Calculations on Ba$_2$TeSe$_3$ (space group No. 71) with HSE06+SOC yield a c-axis electrical conductivity per relaxation time σ/τ of the undoped material at room temperature of 0.66 ×10¹⁸ per Ω m s, a c-axis electrical conductivity per relaxation time σ/τ of the undoped material at 600 K of 0.67 ×10¹⁸ per Ω m s and a c-axis electrical conductivity per relaxation time σ/τ of the undoped material at 900 K of 0.68 ×10¹⁸ per Ω m s.
With r2SCAN+SOC, we obtain for BiCuO$_2$ (space group No. 12) (remark: The undoped crystal's own electrons and holes change the coefficient by 10 μV/K or more up to 10¹⁹ per cm³ at 900 K, and the second set's often at heavier doping and lower temperature too. Those values, of which some even have their sign reversed, hang on the gap, and on giving electrons and holes the same relaxation time. r2SCAN usually makes a gap too narrow. HSE06 gives these bands a gap of 1.86 eV) an undoped electrical conductivity over relaxation time along the best-conducting direction at 600 K of 0.0012 ×10¹⁸ per Ω m s, an undoped electrical conductivity over relaxation time along the best-conducting direction at 900 K of 0.049 ×10¹⁸ per Ω m s, a σ/τ (no doping, second principal direction, T = 600 K) of 0.0011 ×10¹⁸ per Ω m s, a σ/τ (no doping, second principal direction, T = 900 K) of 0.043 ×10¹⁸ per Ω m s, an intrinsic conductivity per relaxation time σ/τ at 600 K along the least conductive axis of 0.00077 ×10¹⁸ per Ω m s and an intrinsic conductivity per relaxation time σ/τ at 900 K along the least conductive axis of 0.030 ×10¹⁸ per Ω m s.